According to r2SCAN meta-GGA, rhombohedral lithium niobium tantalum oxide Li$_2$NbTaO$_6$ (space group R3) has a calculated band-gap energy of 4.50 eV.
According to HSE06 hybrid DFT, trigonal magnesium tin phosphide MgSnP$_2$ (space group P3m1) has a calculated minimum direct energy gap of 0.276 eV.
At the r2SCAN meta-GGA level, cubic RuCoNiAl intermetallic (space group F-43m) shows an average Fermi velocity of 2.502 10⁵ m/s and a largest local spin magnetic moment μ$_{spin}$ of 1.608 Bohr magnetons.
At the GGA-PBEsol level, AgCu2Sn (space group R-3m) (at 4.5 GPa) shows a V/N of 14.9 Å3/atom.